SrO₂ (Pa3̄) by r2SCAN+rVV10 -> theoretical density 4.22 g/cm^3, ΔE vs. competing phases 123 meV atom⁻¹, E_coh 4.59 eV per atom; vs experiment: SrO2 (I4/mmm): density = 4.78 g/cm³
OF₂ (Imm2) by r2SCAN+rVV10 -> theoretical density 2.15 g/cm^3, ΔE vs. competing phases 91 meV atom⁻¹, E_coh 1.52 eV per atom
InO (I4/mmm) by DFT-r2SCAN -> theoretical density 5.96 g/cm^3, ΔE vs. competing phases -5 meV atom⁻¹, E_coh 4.17 eV per atom
Sc₂Si₄O₁₁ (C2/c) by DFT-r2SCAN -> theoretical density 3.28 g/cm^3, ΔE vs. competing phases 28 meV atom⁻¹, E_coh 6.67 eV per atom
SrYZr₂N₄ (R3̄m) by DFT-r2SCAN -> theoretical density 6.23 g/cm^3, ΔE vs. competing phases -12 meV atom⁻¹, E_coh 6.34 eV per atom, density of states at the Fermi level 0.17 per eV per atom
PaTe₅ (Cmcm) by vdW-DF-cx -> theoretical density 6.83 g/cm^3, ΔE vs. competing phases 78 meV atom⁻¹, density of states at the Fermi level 0.59 per eV per atom
ordered Na₂Mg₀.₅Hg₀.₅F₄ (F4̄3m) by DFT-r2SCAN -> theoretical density 3.99 g/cm^3, ΔE vs. competing phases 73 meV atom⁻¹, E_coh 3.76 eV per atom
ScGaO3 (R3m) by DFT-r2SCAN -> theoretical density 4.91 g/cm^3, ΔE vs. competing phases 35 meV atom⁻¹, E_coh 6.02 eV per atom
CuSc₃O₅ (Pbam) by r2SCAN+U -> theoretical density 4.29 g/cm^3, ΔE vs. competing phases 103 meV atom⁻¹
Ba₂BiGaO₆ (Fm3̄m) by DFT-r2SCAN -> theoretical density 7.75 g/cm^3, ΔE vs. competing phases 5 meV atom⁻¹, E_coh 4.79 eV per atom
Rb₃PtIn (P6̄m2) by DFT-r2SCAN -> theoretical density 3.55 g/cm^3, E_coh 2.27 eV per atom, density of states at the Fermi level 0.618 per eV per atom
MgHfTe₂IBr (P3m1) by r2SCAN+D4 -> theoretical density 5.83 g/cm^3, ΔE vs. competing phases 17 meV atom⁻¹